formula	case	functional	result
the fourth transition state in the aqueous cleavage of the Sn-O bond of Sn(CH3)(OH)2-OSn(OH)2CH3 (a cluster model of a tin-oxo resist) by two HF	3 further explicit waters, etchant at 1 mol/L, its parts already together, a path on which the metal first binds the new group; at this point: 3 H transfers	B3LYP-D4/C-PCM	Sn-O distance (bond to the leaving group) 2.016 Å; magnitude of the imaginary frequency 409 cm-1
gaseous SnO2⁻	doublet, anion of: tin dioxide	ωB97X-D3(BJ)	Sn-O distance (center to ligand) 1.883 Å; O-Sn-O angle 128 degrees
first transition state in the aqueous cleavage of the Sn-O bond of Sn(OH)3-OGa(OH)2(H2O) (a cluster model of an oxide of In, Ga, Zn or Sn, such as IGZO or ITO) by oxalic acid	3 further explicit waters, etchant at 1 mol/L, a path on which the metal first binds the new group; at this point: Sn-O forms	B3LYP-D4/C-PCM	Sn-O distance (bond to the leaving group) 2.075 Å; magnitude of the imaginary frequency 60 cm-1; Sn-O distance (forming bond) 3.200 Å; angle between the forming bond and the bond to the leaving group 72 degrees
gaseous SnO⁻	doublet, anion of: tin monoxide	ωB97X-D3(BJ)	Sn-O distance 1.868 Å
the intermediate in the aqueous cleavage of the Sn-O bond of Sn(OH)3-OSn(OH)3 (a cluster model of SnO2) by HF	3 further explicit waters, etchant at 1 mol/L, a path on which the metal first binds the new group; at this point: with the bond whole and a new group other than water on the metal	B3LYP-D4/C-PCM	Sn-O distance (bond to the leaving group) 2.154 Å; Sn-F distance (new bond) 2.017 Å; angle between the new bond and the bond to the leaving group 170 degrees
SnO2 model cluster Sn(OH)3-OSn(OH)3 at the second transition state of its tin–oxygen bond scission by HCl in aqueous medium	3 further explicit waters, etchant at 1 mol/L, its parts already together, a path on which the metal first binds the new group; at this point: Sn-O breaks	B3LYP-D4/C-PCM	Sn-O distance (bond to the leaving group) 3.124 Å; magnitude of the imaginary frequency 58 cm-1
second transition state in the aqueous cleavage of the Sn-O bond of Sn(OH)3-OIn(OH)2(H2O) (a cluster model of an oxide of In, Ga, Zn or Sn, such as IGZO or ITO) by oxalic acid	3 further explicit waters, etchant at 1 mol/L, a path on which the metal first binds the new group; at this point: Sn-O breaks	B3LYP-D4/C-PCM	Sn-O distance (bond to the leaving group) 3.117 Å; magnitude of the imaginary frequency 87 cm-1
gaseous Sn(OSiMe3)4	-	PBE0-D3(BJ)	Sn-O distance (centre to ligand) 1.929 Å; intrinsic atomic orbital charge on the central Sn 1.85 e; Bader charge on the central Sn 2.54 e
the third transition state in the aqueous cleavage of the Sn-O bond of Sn(OH)3-OSn(OH)2CH3 (a cluster model of a tin-oxo resist) by H2O2 (keeping its O-O bond)	3 further explicit waters, etchant at 1 mol/L, a path on which the metal first binds the new group; at this point: Sn-O breaks	B3LYP-D4/C-PCM	Sn-O distance (bond to the leaving group) 3.291 Å; magnitude of the imaginary frequency 61 cm-1
second transition state in the aqueous cleavage of the Sn-O bond of Sn(CH3)(OH)2-OSn(OH)2CH3 (a cluster model of a tin-oxo resist) by oxalic acid	3 further explicit waters, etchant at 1 mol/L, a path on which the metal first binds the new group; at this point: Sn-O forms	B3LYP-D4/C-PCM	Sn-O distance (bond to the leaving group) 1.966 Å; magnitude of the imaginary frequency 60 cm-1; Sn-O distance (forming bond) 3.179 Å; angle between the forming bond and the bond to the leaving group 72 degrees
gaseous Sn(OAc)	name: (acetato)tin	ωB97X-D3(BJ)	Sn-O distance (center to ligand) 2.234 Å; O-Sn-O angle 59 degrees
the third transition state in the aqueous cleavage of the Sn-O bond of Sn(OH)3-OZn(OH)(H2O)2 (a cluster model of an oxide of In, Ga, Zn or Sn, such as IGZO or ITO) by HF	3 further explicit waters, etchant at 1 mol/L, a path on which the metal first binds the new group; at this point: Sn-O breaks	B3LYP-D4/C-PCM	Sn-O distance (bond to the leaving group) 3.329 Å; magnitude of the imaginary frequency 70 cm-1
the third transition state in the aqueous cleavage of the Sn-O bond of Sn(OH)3-OSn(OH)3 (a cluster model of SnO2) by NH2OH (by its O)	3 further explicit waters, etchant at 1 mol/L, a path on which the metal first binds the new group; at this point: 2 H transfers	B3LYP-D4/C-PCM	Sn-O distance (bond to the leaving group) 2.411 Å; magnitude of the imaginary frequency 683 cm-1
gaseous Sn(OH)(Me-amd)⁺	doublet, cation of: (N,N'-dimethylacetamidinato)(hydroxo)tin	ωB97X-D3(BJ)	Sn-O distance 1.968 Å; Sn-N distance (center to ligand) 2.355 Å; N-Sn-N angle 55 degrees; N-Sn-O angle 83 degrees
intermediate in the aqueous cleavage of the Sn-O bond of Sn(CH3)(OH)2-OSn(OH)2CH3 (a cluster model of a tin-oxo resist) by Cl⁻	3 further explicit waters, etchant at 1 mol/L, a path on which the metal first binds the new group; at this point: with the bond whole and a new group other than water on the metal	B3LYP-D4/C-PCM	Sn-O distance (bond to the leaving group) 2.172 Å; Sn-Cl distance (new bond) 2.543 Å; angle between the new bond and the bond to the leaving group 168 degrees
third transition state in the aqueous cleavage of the Sn-O bond of Sn(OH)3-OSi(OH)3 (a cluster model of a silicate of Sn) by F⁻	3 further explicit waters, etchant at 1 mol/L, a path on which the metal first binds the new group; at this point: Sn-O breaks	B3LYP-D4/C-PCM	Sn-O distance (bond to the leaving group) 3.331 Å; magnitude of the imaginary frequency 48 cm-1